Calculated properties

- Sn5Ge5Si2 (P3m1), P-on-Ge substitution (P_Ge) (site 1 of 5), sublattice concentration 1/15: hybrid DFT (HSE06) (remark: doubtful: it includes the strain energy of another functional's geometry) substitution energy 0.54 eV